Simulation summary

We ran PBEsol ΔSCF on r2SCAN+rVV10 geometries on a surface O atom (bonded to Si; accepting an H bond from N, accepting 2 H bonds from O; level with the adsorbate-free surface's top heavy atom) beside reacted N,N'-diisopropyl-N'',N''-dimethylguanidine (turned into C9H22N3 (with H from the slab, with no bond to the surface)) on α-cristobalite SiO2(101) with 4.9 single silanols per nm² (coverage 0.61 per nm²) (remark: its lab check passed, but had no case like this; other products may be lower) and found that its O 1s binding energy (referenced to the vacuum level of the adsorbate-free surface, calibrated to one measured line) is 535.56 eV and its binding energy offset of the oxygen 1s photoemission peak from the substrate's own peak is -2.38 eV.
We ran HSE06 ΔSCF on r2SCAN+rVV10 geometries on a surface O atom (bonded to 3 Hf; 3.9 Å below the adsorbate-free surface's top heavy atom) beside reacted Si(nPr)Cl3 (split into C3H7Cl2Si (on O) and Cl (on Hf)) on amorphous HfO2 bearing 6.7 OH groups per square nanometer (coverage 0.84 per nm²) (remark: its lab check passed, but had no case like this; one small patch, and a learned potential made the glass; other products may be lower) and found that its O 1s binding energy (referenced to the vacuum level of the adsorbate-free surface, calibrated to one measured line) is 534.16 eV and its binding energy offset of the oxygen 1s photoemission peak from the substrate's own peak is -0.19 eV.
When a surface O atom (bonded to H and Al, and to Si of the adsorbate; 0.1 Å below the adsorbate-free surface's top heavy atom) beside intact adsorbed SiHCl3 on amorphous Al2O3 with 7.2 OH per nm² (coverage 0.90 per nm²) is calculated with PBEsol ΔSCF on r2SCAN+rVV10 geometries (remark: its lab check passed, but had no case like this; one small patch, and a learned potential made the glass; the surface is metastable, as it has a lower form; at best metastable, as a reacted form is lower; a bond of the surface opens), the O 1s binding energy (referenced to the vacuum level of the adsorbate-free surface, calibrated to one measured line) is 538.23 eV and the binding energy offset of the oxygen 1s photoemission peak from the substrate's own peak is 2.19 eV.